DFT results

When the band of the O-H stretch of OH bonded to Si (the higher in wavenumber of 2 such; one mode per cell) at the reacting site after the step Y-O-H* + HfCl4 → Y-O-HfCl3* + HCl (earlier: YCp3 binds at O-H and loses Cp as CpH, then H2O replaces the grafted group's Cp with OH, releasing CpH (twice)) on hydroxylated (101) face of α-cristobalite SiO₂ with 4.9 OH nm⁻² present as single silanols (1.6 nm² cell) is calculated with r²SCAN+rVV10 (remark: not checked against measurements; one OH had gained or lost an atom beforehand, which the equation doesn't show; the product may have lower forms), the IR intensity per cell with the field normal to the surface is 42 km/mol. When the band of the Si-H stretch of SiH bonded to Ge and two Si (one mode per cell) at the reacting site after the step PH3(g) → PH2* + H* (at two bonded surface atoms (bare Ge and bare Ge)) on Si(110) surface with all other sites capped by H (1.3 nm² cell) is calculated with r²SCAN+rVV10 (remark: not checked against measurements; the product may have lower forms), the IR intensity per cell with the field normal to the surface is 6.8 km/mol.